First-principles data

According to r²SCAN molecular dynamics, the recoil ejection of TiO from the surface of initially bare TiN(100), then modified (added O: 1.4 per nm²) (kick along the outward normal to the group TiO as a whole, which has 5 Ti-N bonds to the surface and whose Ti lies 1.66 Å below the highest atom, 0.71 nm² cell at 0 K, one trajectory after a recoil of 7.891 eV) has a peak restoring force F_max on TiO of 4.56 eV/Å, a vertical displacement of TiO at maximum force of 0.940 angstrom, a TiO desorption angle, measured from the normal as it comes clear of 0 deg, an in-plane translational energy of TiO on leaving the surface of 0.00 eV, a kinetic energy of TiO in its center-of-mass frame as it clears the surface of 0.00 eV and a slab KE as the TiO fragment clears the surface of 0.40 eV.